| crystal | case | theory | net Bader charge of one hafnium atom located 4.0 Å from the centre of the defect [e] | net Bader charge of one oxygen atom located 4.1 Å from the centre of the defect [e] | net Bader charge of one oxygen atom located 5.6 Å from the centre of the defect [e] | net Bader charge of one hafnium atom located 5.7 Å from the centre of the defect [e] | net Bader charge of one hafnium atom located 5.9 Å from the centre of the defect [e] |
|---|---|---|---|---|---|---|---|
| baddeleyite-type hafnium dioxide | Hf-site Al adjacent to the Cu interstitial (Al_Hf–Cu_i), charge -2 | DFT (r2SCAN) | 2.57 | -1.36 | -1.30 | 2.63 | 2.64 |